Within r²SCAN, Sn replacing As in AsPb<sub>3</sub>Zr<sub>5</sub> (space group P6<sub>3</sub>/mcm, #193) (1 in every 4 substituted) is found to have a substitution energy of 1.93 eV. Pb replacing Sn (site 2 of 2) in CuSb<sub>3</sub>Sn<sub>2</sub> (space group Cc, #9) (1 in every 12 substituted) was studied in r²SCAN, where its substitution energy equals 0.23 eV. Within GGA-PBEsol, Sn replacing Au in Au<sub>4</sub>Ti (space group C2/m, #12) (1 in every 24 substituted) is found to have a density of states within about 0.4 eV of the Fermi level of 0.722 states/eV per atom. Within MACE-MPA-0 (machine-learned potential), Cu<sub>2</sub>Ga<sub>2</sub>Se<sub>5</sub>Zn (space group Cm, #8) is found to have an elastic Debye temperature of 256.7 K. Within rigid-ion Morse (force field), ZrGeO<sub>4</sub> (zirconium orthogermanate) (space group P4/nbm, #125) is found to have a bulk modulus of 262 GPa. Experiment gives ZrGeO4 (I41/a) a bulk modulus of 238 GPa. A neutral Pd-on-Cu antisite defect (next to 6 Cu and 8 Pd) in Cu<sub>5</sub>GePd<sub>6</sub> (space group Immm, #71) (24-atom supercell, referenced to the pure elements) was studied in r²SCAN, where its formation energy equals 0.40 eV. Within r²SCAN, a (100)-cut slab of FeNi<sub>8</sub>Pt<sub>2</sub> (approximately 12 Å thick, indexed in the ordered unit cell, with Mn on the outermost Pt sites) is found to have a work function of 3.98 eV. A (110) slab of AuTa<sub>8</sub> (space group I4/mmm, #139) (film thickness 6.8 Å) was studied in GGA-PBEsol, where its density of states within about 0.2 eV of the Fermi level equals 1.195 states/eV per atom.